Computed values

With r2SCAN, we obtain for Ge on Si's site next to interstitial O in 4H-SiC (P63mc) a (0/1+) thermodynamic transition level above the valence band edge of -0.05 eV and a (2-/0) thermodynamic transition level above the valence band edge of 2.02 eV.
Calculations on V_O in BeNa2SiO4 (P21/c, no. 14) (site multiplicity 4, Wyckoff letter e, coordinates 0.06 0.24 0.38) with r2SCAN with HSE06 band edges (remark: further charges may be stable) yield a N_unpaired (q = +2) of 0.00, a N_unpaired (q = +1) of 1 and a N_unpaired (q = 0) of 0.00.
With r2SCAN, we obtain for the (100) facet of cubic Laves phase Pt2Ho (half a plane of Ho termination above 2 Pt) an isotropic surface stress f (tensile positive) of 1.5 N/m.
With r2SCAN, we obtain for the (001) facet of PbU (I41/amd, no. 141) (PbU termination above PbU) a m_loc of the uppermost U sites of 2.93 μB.
With DD-RSH-CAM, we obtain for F_O in ethylene glycol (C2H6O2) (Wyckoff position 4a (0.23, 0.51, 0.65)) a (1-/1+) thermodynamic transition level above the valence band edge of 5.35 eV and a (1-/1+) thermodynamic transition level below the conduction band edge of 5.14 eV.
With r2SCAN, we obtain for the (110) facet of gersdorffite (NiAsS) (P213, no. 198) (S termination above Ni2AsS) a surface formation energy of 0.9 J/m².
Calculations on the (100) facet of CdCu2Gd2 (P4/mbm, no. 127) (Gd termination above Cu) with r2SCAN yield a vacuum work function of 3.2 eV.
With PBE0, we obtain for F_O–N_O in rutile GeO2 (P42/mnm, no. 136) a (0/1+) thermodynamic transition level above the valence band edge of 2.08 eV.